Simulation summary

Crystal	Symmetry	Case	Method	ΔHf [eV/atom]
BeAlB	F-43m, cubic	-	r²SCAN	-0.1
TaSeS	P3m1, trigonal	-	rev-vdW-DF2	-1.0
LaMgSi	P4/nmm, tetragonal	-	r²SCAN	-0.6
MgNiP	Pnma	-	r²SCAN	-0.7
LaNdThAl6	P-3m1	-	r²SCAN	-0.5
NaTaTe2	P21/m, monoclinic	-	r²SCAN+rVV10	-0.6
PbHfSi2O8	Pmma, orthorhombic	-	r²SCAN+rVV10	-2.7
Ni7Cd2B7	Cmcm, orthorhombic	-	r²SCAN	-0.2
antiperovskite Ni3CdC	Pm-3m	-	GGA-PBEsol	0.0
LiPt	P-6m2, hexagonal	-	r²SCAN	-0.6
TlBi(PO4)2	I-4m2, tetragonal	-	r²SCAN	-1.9
RbBeVO4	F-43m, cubic	-	PBE0	-2.6
ZnBe2O3	Cc, monoclinic	-	r²SCAN	-2.5
Ba2CuO2Cl	R-3m, rhombohedral	-	r²SCAN+rVV10	-2.4
CsNi3Sn5	P6/mmm, hexagonal	-	GGA-PBE	-0.2
ZrSnO4	P2/c, monoclinic	-	r²SCAN	-2.8
Rb2CuHS2	P21/m, monoclinic	-	r²SCAN+rVV10	-0.9
MgPdPt	Pnma	-	r²SCAN	-0.7
GeSiS3	P21/c, monoclinic	-	r²SCAN+rVV10	-0.5
L12 TiPt3	-	-	r²SCAN	-0.9
CaAlSi	P63/mmc, hexagonal	ISPIN = 1	r²SCAN	-0.4
Ba3ZrTi2O9	P-3m1	-	r²SCAN+rVV10	-3.5
Nd2BeTiO6	C2/m	-	r²SCAN	-3.4
ThZnSbN	P4/nmm, tetragonal	-	r²SCAN	-1.2